Computed values

When rhombohedral lead bismuth telluride Pb13Bi10Te15 (space group R3m) is calculated with r2SCAN+rVV10, the formation enthalpy is -0.32 eV/atom.
We ran r2SCAN on the (110) surface plane of orthorhombic VRu3Ir2 intermetallic (space group Cmcm) and found that its surface formation energy is 2.99 J/m^2.
We ran r2SCAN+rVV10 on the (100) surface of GeOF2 (space group Pnma) and found that its VBM depth below vacuum is 10.13 eV.
We ran r2SCAN+rVV10 on cubic lanthanum silicide La4Si3 (space group I-43d) and found that its bulk modulus B0 is 54 GPa.
When Mg3Pd4Si (space group P4/mmm) is calculated with r2SCAN, the volumetric mass density is 7.16 g cm⁻³, the energy relative to competing phases is 66 meV/atom, the cohesive energy of the solid is 3.91 eV/atom and the density of states at the Fermi energy is 0.34 per eV per atom.
When cubic lead tin telluride PbSn3Te4 (space group Pm-3m) is calculated with r2SCAN+rVV10, the V/N is 32.6 Å³ per atom.
When triclinic BeSi4O9 (space group P-1) (carriers: electrons) is calculated with HSE06 with spin-orbit coupling where it matters, over all directions, the electron effective mass is 0.54 m_e.
We ran r2SCAN on triclinic calcium nitride Ca3N26 (space group P-1) and found that its bulk modulus B0 is 22 GPa.
When the (001) surface of Ba12SrO6(O2)7 (space group I4/mmm) is calculated with G0W0 from r2SCAN, with the vacuum from r2SCAN (remark: from the mean of two faces 1.0 eV apart; the crystal distorts in a learned potential), the ionisation potential of the most stable crystal face from one-shot GW is 4.44 eV and the electron affinity from one-shot GW is 0.86 eV.
When orthorhombic CsAgPaSbSe2 (space group Cmcm) is calculated with r2SCAN, the V/N is 33.0 Å³ per atom.
When KBa2Ge3SbSe (space group C2/m) is calculated with HSE06, the calculated Eg (direct) is 1.26 eV and the calculated Eg (with SOC) is 1.18 eV.
We ran r2SCAN+rVV10 on monoclinic cadmium palladium telluride CdPd2Te6 (space group C2/m) and found that its total magnetic moment per atom is 0.00 μB per atom.
When tetragonal ZnIn2GeN4 (space group P-42m) is calculated with r2SCAN+rVV10, the volumetric mass density is 6.64 g cm⁻³ and the cohesive energy of the solid is 3.98 eV/atom.
We ran r2SCAN+rVV10 on monoclinic cesium tetrabromothallate(III) (space group P21/c) and found that its formation enthalpy is -1.12 eV/atom.
We ran HSE06 on tetragonal copper mercury aluminum telluride CuHg2AlTe4 (space group I-4) and found that its calculated Eg (direct) is 1.02 eV and its calculated Eg (with SOC) is 0.77 eV.
We ran r2SCAN+rVV10 on trigonal Be7H4Te5 (space group P3) and found that its total magnetic moment per atom is 0.00 μB per atom.